First-principles data

rhombohedral Re₂RbCsO₈ in R3̄m / HSE / calculated energy gap 5.97 eV
C16H28N2O4 in P-1 / HSE / calculated energy gap 4.48 eV